Q: What does ωB97M(2)//PBE0-D3(BJ) give for the gas-phase reaction InCl2(NHiPr) → InHCl2 + HN=CMe2 (remark: not checked against measurements)?
A: The ΔH‡ (298 K), one step is 134.3 kJ/mol.

Task: estimate the r2SCAN-D4//PBE0-D3(BJ) result for the gas-phase reaction HfCl3(NHEt) → HfCl3(NH2) + C2H4 (remark: not checked against measurements).
Answer: ΔH‡ (298 K), one step 286.0 kJ/mol

Task: estimate the ωB97M-V//PBE0-D3(BJ) result for the gas-phase reaction BMe2(OiPr) → BHMe2 + Me2CO (remark: not checked against measurements).
Answer: ΔH‡ (298 K), one step 202.7 kJ/mol, one-step Gibbs energy of the transition state relative to the reactants at 298 K and 1 bar 204 kJ/mol, one-step Gibbs energy of the transition state relative to the reactants at 500 K and 1 bar 205 kJ/mol and one-step Gibbs energy of the transition state relative to the reactants at 700 K and 1 bar 205 kJ/mol

Q: What does PW6B95-D3(BJ)//ωB97X-D3(BJ) give for the gas-phase formation of NbHBr4 and SiH3SiH2Br from NbBr5 and Si2H6 via ligand exchange (remark: not checked against measurements)?
A: The Δ‡H at 298 K (singlet PES, referenced to separated reactants) is 51.4 kJ/mol.

Q: What does PW6B95-D3(BJ)//ωB97X-D3(BJ) give for the gas-phase formation of SiCl2(CH3)2 and SiH2ClCH3 from SiCl(CH3)3 and SiH2Cl2 via ligand exchange (remark: not checked against measurements)?
A: The Δ‡H at 298 K (singlet PES, referenced to separated reactants) is 216.6 kJ/mol.

Q: What does PBE0-D3(BJ)//ωB97X-D3(BJ) give for the gas-phase formation of WClF5 and SiH2ClF from WF6 and SiH2Cl2 via ligand exchange (remark: not checked against measurements)?
A: The Δ‡H at 298 K (singlet PES, referenced to separated reactants) is 121.0 kJ/mol.

Task: estimate the PBE0-D3(BJ)//ωB97M-V result for the gas-phase reaction GeH3(iPr) → GeH4 + propene (remark: not checked against measurements).
Answer: ΔH‡ (298 K), one step 381.7 kJ/mol

Q: What does r2SCAN-D4//ωB97X-D3(BJ) give for the gas-phase reaction between MoO2Br2 and CH4 yielding the addition product Mo(CH3O)(OH)Br2 (remark: not checked against measurements)?
A: The Δ‡H at 298 K (singlet PES, referenced to separated reactants) is 317.8 kJ/mol.

Q: What does PBE0-D3(BJ)//ωB97X-D3(BJ) give for the gas-phase reaction HfCpCl3 + Si(CH3)(OSiH3)3 → Hf(CH3)Cl3 + Si(OSiH3)3(cyclo[CHCHCHCHCH]) (second reactant: a molecular model of a methyl; surface modeled: a low-k organosilicate) (remark: not checked against measurements; another of the model's groups binds in the highest saddle, which may lie too low; part of the path wasn't followed, so the barrier may be higher)?
A: The Δ‡H at 298 K (singlet PES, referenced to separated reactants) is 220.6 kJ/mol.

Q: What does r2SCAN-D4//PBE0-D3(BJ) give for the gas-phase reaction Hf(iPr)Cl3 → HfHCl3 + propene (remark: not checked against measurements; the saddle lies below the separated products)?
A: The ΔH‡ (298 K), one step is 122.9 kJ/mol.

Task: estimate the ωB97M-V//ωB97X-D3(BJ) result for the gas-phase reaction MoOF4 + Si(OOH)(OSiH3)3 → MoO(OOSi(OSiH3)3)F3 + HF (second reactant: a molecular model of a hydroperoxide; surface modeled: silica) (remark: not checked against measurements; another of the model's groups binds in the highest saddle, which may lie too low).
Answer: Δ‡H at 298 K (singlet PES, referenced to separated reactants) 24.2 kJ/mol

Task: estimate the PBE0-D3(BJ) result for the gas-phase reaction cyclo[CHCHCHCHCHCHCHCH] → cyclo[CCHCHCCHCHCHCH] + H2 (remark: the same calculation in ωB97M-V missed its lab check on main-group barriers).
Answer: enthalpy of activation at 298 K for a single step 454.6 kJ/mol and activation entropy ΔS‡ at 298 K, 1 bar, one step 3 J/(mol K)

Q: What does PBE0-D3(BJ) give for the gas-phase reaction ScEt3 + H2O → ScEt2(OH) + C2H6 (remark: not checked against measurements; the reactants first form a complex; the barrier from the reactants' complex may be much higher)?
A: The enthalpy of activation, ΔH‡, at T = 298 K for a single step, with separated reactants as the zero of enthalpy is -81.2 kJ/mol and the ΔS^‡ of the elementary step at 298 K and 1 bar, vs. separated reactants is -147 J/(mol K).

Q: What does r2SCAN-D4//ωB97X-D3(BJ) (ωB97X-V for some structures) give for the formation of RuH(C6H6)Cl from Ru(C6H6) and HCl by gas-phase oxidative addition (remark: the same calculation in ωB97M-V missed its lab check on activation energies; spin-contaminated)?
A: The Δ‡H at 298 K (singlet PES, referenced to separated reactants) is -20.8 kJ/mol.

Q: What does ωB97M(2)//PBE0-D3(BJ) give for the gas-phase reaction BiH2(nPr) → BiH + C3H8 (remark: not checked against measurements; the products need a change of spin)?
A: The ΔH‡ (298 K), one step is 148.1 kJ/mol.

Q: What does ωB97M-V//ωB97X-D3(BJ) (ωB97X-V for some structures) give for the gas-phase silylation MoOCl4 + SiHCl3 → MoO(SiCl3)Cl3 + HCl (remark: not checked against measurements)?
A: The Δ‡H at 298 K (singlet PES, referenced to separated reactants) is 140.9 kJ/mol.